Calculated properties

With TM, we obtain for cubic Y-Zr-Zn compound YZrZn2 (space group No. 225) an electronic density of states near the Fermi level (within about 0.2 eV) of 1.016 states/eV per atom and an average Fermi velocity of 2.421 10⁵ m/s.

With hybrid DFT (HSE06), we obtain for orthorhombic Ti-Mg compound Ti3Mg5 (space group No. 47) (remark: doubtful: it relaxed to a cell whose proportions differ from the given one's by over 8%) a lowest Γ-point phonon frequency excluding acoustic modes (imaginary reported as negative) of 108.0 cm⁻¹.

Calculations on orthorhombic CdZn3SeTe3 (space group No. 38) ((010) biaxial strain, ε_∥ = +1%, ε_⊥ = 0) with DFT (r2SCAN) (remark: doubtful) yield a mean clamped-ion dielectric constant of 7.543 and a n_∞ (orientational average) of 2.746.

Calculations on TaSi2 (space group Cmcm) with hybrid DFT (HSE06) (remark: without LO-TO splitting) yield a maximum zone-center phonon frequency (no LO-TO splitting) of 446 cm⁻¹.